Formula  Space group  Case  Functional  Remark  Mean Fermi velocity [10⁵ m/s]
tin telluride (SnTe)  P42/mmc, tetragonal  -  rev-vdW-DF2  doubtful  5.253
Zr3In  Pmmm  -  r2SCAN-L  doubtful  2.451
SrZrPd2  P4/mmm, tetragonal  (001) biaxial strain, ε_∥ = -1.5%, ε_⊥ = 0  rev-vdW-DF2  doubtful  4.049
Pd3Cd  Pm-3m, cubic  -  HISS  doubtful  4.713